Compound; Case; Theory; Result
[Hf(C6H4O2)(H2O)6]²⁺ in aqueous solution; "dodecahedral, singlet, ligand bound by 2 phenolic O; ligand, in any protonation state: catecholate"; ωB97M-V/SMD//B3LYP-D4 with no outer waters; "IAO charge on Hf 1.78 e; ligand IAO charge, catecholate -1.08 e; average net charge per water ligand from IAO population analysis 0.22 e; IAO charge on the most positive H 0.448 e"
aqueous [Hf(C6H10NO4)(OH)(H2O)2]; "distorted capped trigonal prismatic, singlet, ligand bound by 2 alcohol O, 1 amine N and 1 carboxyl O; ligand, in any protonation state: bicinate"; ωB97M-V/SMD//B3LYP-D4 with no outer waters; "IAO charge on Hf 1.67 e; intrinsic atomic orbital charge on the bicinate ligand -1.50 e; average net charge per water ligand from IAO population analysis 0.18 e; IAO partial charge of the OH ligand -0.53 e; IAO charge on the most positive H 0.436 e"